AlVO4 [No. 220], face: (1 1 0) / r2SCAN / surface energy of the lowest termination of (110) 0.90 J/m²